First-principles data

Formula; Symmetry; Case; Theory; Remark; Result
Hf₂Ti₂IrCu; P4/mmm; -; r2SCAN+SOC; -; average DOS within approximately ±0.2 eV of the Fermi level 0.423 states/eV per atom
TiV₃Pb₂Ge₂; P3m1; -; BEEF-vdW; doubtful; "average DOS within approximately ±0.2 eV of the Fermi level 0.744 states/eV per atom; spin polarization near the Fermi level -4.16 %; maximum local spin moment 0.702 μB"
ZnSiSe; P3m1; -; PBEsol; -; "average DOS within approximately ±0.2 eV of the Fermi level 0.307 states/eV per atom; average Fermi velocity 9.100 10⁵ m/s"
A15 Nb3Al; Pm-3n; at 4.5 GPa; WC; -; average DOS within approximately ±0.2 eV of the Fermi level 1.488 states/eV per atom
tantalum(IV) selenide (TaSe₂); Fmm2; -1% biaxial strain in the (010) plane; optB88-vdW; -; "average DOS within approximately ±0.2 eV of the Fermi level 0.836 states/eV per atom; average Fermi velocity 2.510 10⁵ m/s; E_strain 2.944 meV per atom; average in-plane stress (tensile positive) -2.090 GPa"
Ag5NiSn2; R3m; -; PBEsol; -; average DOS within approximately ±0.2 eV of the Fermi level 0.360 states/eV per atom
SnVMoS₆; P3m1; at 3 GPa; TASK; -; "average DOS within approximately ±0.2 eV of the Fermi level 0.259 states/eV per atom; spin polarization near the Fermi level 54.79 %; maximum local spin moment 1.457 μB"
Pt5Cu; P4/mmm; -; PBEsol; -; "average DOS within approximately ±0.2 eV of the Fermi level 1.464 states/eV per atom; Hill shear modulus 69.86 GPa; VRH Young's modulus 192.7 GPa; single-crystal elastic constant C11 398.3 GPa; single-crystal elastic constant C12 187.0 GPa; single-crystal elastic constant C13 228.4 GPa"